[r²SCAN, of the electrons alone, at long wavelengths] H2O [I41md]: optical refractive index = 1.339, optical anisotropy Δn = 0.003 [expt.: H2O (ice, P63/mmc): refractive index = 1.31 (at 550 nm), size of the birefringence = 0.0014 (at 486 nm, 270 K)]
[r²SCAN+rVV10] Zr4P3Te2 [R-3m], wavelength: 633, thickness: 10: metric chroma (C*) = 2, solar absorptance of a flat surface = 48 %, T_vis (daylight, 10 nm thick film) = 35 %, hyperbolic bandwidth = 0.30 eV, variation of reflectance R with polarisation at 633 nm = 5 points
[r²SCAN+rVV10] AgInSiTe4 [Cmcm]: formation enthalpy = -0.09 eV/atom
[DFT-r2SCAN] Li2MgGa3 [I41/amd]: magnetic moment = 0.00 μB/atom
[r²SCAN, for the best-conducting or the mean polarisation] NaBaTl7 [P-6m2], wavelength: 633, thickness: 10 (remark: above a zero of ε1 at 0.57 eV that is too damped to count): lowest plasmon energy for the electric field along the most conductive direction or averaged over directions = 9.77 eV
[r²SCAN+rVV10] Ba2CaCl6 [Immm]: magnetic moment = 0.00 μB/atom
[DFT-r2SCAN] CaMgCd [Pnma]: hyperbolic bandwidth = 0.00 eV, metric chroma (C*) = 6, perceptual lightness L* = 91, a* value = -1, b* component in CIE L*a*b* color space = 6, minimum ħω_p over polarizations = 3.93 eV
[r²SCAN+rVV10] SiAsH [P21/m]: formation enthalpy = -0.01 eV/atom
[DFT-HSE06] KSrP [P-62m]: calculated direct band gap = 1.49 eV
[DFT-r2SCAN] germanium difluoride [P212121]: bulk elastic modulus = 13 GPa
[r²SCAN+rVV10] gallium sesquisulfide [Pmmn]: static dielectric constant ε0 = 8.5 [expt.: Ga2S3 (γ, F-43m): static permittivity = 7.5 (298 K, infrared reflectivity)]
[DFT-r2SCAN] Sc2NiPt [Fm-3m]: mass density = 8.53 g/cm³, formation energy with respect to competing phases = 0 meV/atom, cohesive energy = 5.50 eV/atom, density of states at the Fermi level = 0.61 per eV per atom
[r²SCAN+rVV10] NaAgAl2Cl8 [I-4]: formation energy with respect to competing phases = 18 meV/atom
[the Bethe-Salpeter equation (on r²SCAN's bands)] K2VO2F3 [Pnma]: lowest singlet exciton binding energy from the Bethe–Salpeter equation = 3.603 eV, splitting between the lowest singlet and the first non-dark singlet = 802 meV, energy of the lowest singlet exciton relative to the lowest triplet = 171.5 meV
[r²SCAN+rVV10, for the best-conducting or the mean polarisation] KScCl3 [P63/mmc]: photon energy for an interband contribution of 1 to the imaginary permittivity (light polarized along the best-conducting direction or polarization-averaged) = 6.06 eV, lowest plasmon energy for the electric field along the most conductive direction or averaged over directions = 2.08 eV
[r²SCAN+rVV10] Cs2BaSnTe4 [I-42m]: formation enthalpy = -1.16 eV/atom